Simulation summary

compound & space group & case & theory & remark & net magnetic moment of the simulation cell (spin only) [μ_B] & maximum local spin moment [μ_B] \\
\hline
Al$_{2}$AsP & P3m1 & $\mathrm{V_{Al}}^{0}$ (next to 1 As and 3 P), supercell of 32 atoms & HSE06 hybrid DFT & doubtful & 0.499 & 0.043 \\
Mg$_{2}$AsI & P3m1 & $\mathrm{V_{Mg}}^{0}$ (4-fold site), (0001) biaxial strain ε = -0.75% (indexed on the ordered crystal's axes), 36 atoms per cell & DFT-LDA & doubtful: the moment doesn't fit the electron count, so bands are partly filled on this k-mesh & 1.018 & 0.297 \\
InAlO$_{3}$ & R32 & $\mathrm{Cd_{In}}$, on 1 of 8 sublattice sites & DFT (PBEsol) & - & 0.999 & 0.093 \\
HfZr2SiO8 & I-4 & neutral Zr vacancy (4-fold site), 24-atom cell & DFT-LDA & - & 4 & 0.568 \\